compound	space group	case	method	remark	specific surface energy [J/m2]
MgSb2Se4	Pnma	(103) surface	r²SCAN	-	0.3
Sn4O3F2	R3	(01-12) surface	r2SCAN+rVV10	-	0.2
B₈Hf₃Li(0001) surface	P6/mmm	-	r²SCAN	-	0.8
ErHg₃(10-10) surface	P6₃/mmc	-	r²SCAN	-	0.6
Bi₂La₄Sb(103) surface	I-42d	-	PBEsol	-	0.9
CdCs₄PdTe₄(010) surface	Ibam	-	r2SCAN+rVV10	-	0.2
GeSn(21-30) surface	P6₃mc	-	r²SCAN	-	0.7
orthorhombic magnesium silicon nitride(010) surface	-	-	r2SCAN+rVV10	-	2.4
NaScSe(001) surface	P4/nmm	-	r2SCAN+rVV10	-	0.3
In₅Lu₅Se₂Te₈(0001) surface	R-3m	-	r²SCAN	may be polar	0.5
BiCoTe(100) surface	P2₁3	spin polarization neglected	r2SCAN+rVV10	may be polar	0.9
Ag₂Zr(001) surface	I4/mmm	-	r²SCAN	-	1.5
N₁₂P₆SZn₄(310) surface	I-43m	-	r²SCAN	may be polar	2.2
Sc3C4	I4/m	(110) surface	PBEsol	-	1.6
LaAcAl2O6	P4/mmm	(111) surface	r²SCAN	-	1.8
FeNiSi4	I41/amd	(103) surface, no spin	r²SCAN	-	1.9
Al₆Ca₆Ga₆Hf₆La₆O₄₈SbSc(10-11) surface	R-3	-	r²SCAN	perhaps lowered by a distortion	1.5
TaNbN2	P63/mmc	(10-11) surface	r²SCAN	-	2.9
InAl4N5	I-4	(130) surface	r2SCAN+rVV10	-	3.0
Au₅Ca₂Zn₅(010) surface	Pmmm	-	r²SCAN	-	1.0
Mg6Au3Sn	P4/mmm	(111) surface	PBEsol	perhaps lowered by a distortion	0.8
TbNiSi2	Cmcm	(100) surface, no spin	r²SCAN	-	1.7
Ag₃GaIn₈(22-1) surface	C2	-	r²SCAN	-	0.6
Cs2PbGe	R3	(12-32) surface	r²SCAN	perhaps lowered by a distortion	0.2